[r2SCAN meta-GGA] Bi2ZnCaBa (#36), (100)-oriented surface, 9.5 Å thick layer: IP = 3.61 eV
[SOGGA] SrV3O8 (C2/m), (110) surface, 9.3 Å film: IP = 4.92 eV
[N12] CuCsAs (#12), (010)-oriented surface, 4.1 Å thick layer: IP = 2.63 eV
[HSE12s] AlGa4N2P3 (#160), (11-20)-oriented surface, 5.4 Å thick layer (remark: doubtful: this k-mesh is coarse for a metal): IP = 5.86 eV
[HSE06 hybrid DFT] Ag2In2GeO6 (C2/m), (010) surface, 9.5 Å film: IP = 5.25 eV
[HISS+SOC] SnSr2I6 (#12), isolated sheet, number of layers: 1: IP = 6.77 eV
[MS1] In4PAs3 (#31), (110)-oriented surface, 8.3 Å thick layer: IP = 4.95 eV
[DFT (PBEsol)] HgCdBeTe3 (#8), (010)-oriented surface, 8.7 Å thick layer: IP = 5.15 eV
[DFT (PBEsol)] Sb4SSeTe4, isolated sheet (remark: doubtful): IP = 4.90 eV
[TASK] Rb2TeO2F4, (110) slab, ~10 Å slab cut parallel to the {10-10} planes of the hexagonal parent structure: IP = 5.98 eV
[PBEsol+D3] Ga4InPAs4 (#44), (010)-oriented surface, 8.1 Å thick layer: IP = 4.90 eV
[DFT-LDA] Cd2Hg2ZnS5 (I-4m2), (100) surface, 6.1 Å film: IP = 5.68 eV
[HISS] ZnYAsO (#166), (11-20)-oriented surface, 5.9 Å thick layer: IP = 4.71 eV
[r2SCAN meta-GGA] GaIn5TeSe5, neutral point defect Te(Se) (site 2 of 5) in a sheet, 36-atom supercell: IP = 5.96 eV
[mTASK] AsSeCl (#186), isolated sheet, number of layers: 1 (remark: doubtful): IP = 7.04 eV
[HSE12s] SnCuSbSe3 (#11), (010)-oriented surface, 4.0 Å thick layer: IP = 5.50 eV
[r2SCAN meta-GGA] CdZn2Se3, sheet: IP = 6.30 eV
[vdW-DF3-opt1] TiHf2SiC4 (#156), (11-20)-oriented surface, 6.8 Å thick layer: IP = 3.74 eV
[HISS+SOC] Ga2HgPo4 (#121), (101)-oriented surface, 16.5 Å thick layer: IP = 4.49 eV
[r2SCAN meta-GGA] ZnMgS2 (#62), (001)-oriented surface, 13.7 Å thick layer: IP = 5.93 eV
[r2SCAN+D3(BJ)] BaSr3S4 (P4/mmm), (110) surface, 6.1 Å film: IP = 4.42 eV
[HISS] Tl2MgSiTe4 (#121), (100)-oriented surface, 12.5 Å thick layer: IP = 6.14 eV
[r2SCAN meta-GGA] lithium zinc germanate (#31), (010)-oriented surface, 11.0 Å thick layer: IP = 6.34 eV
[HSE03] AlFe2LaO6 (#44), (100)-oriented surface, 5.6 Å thick layer: IP = 5.57 eV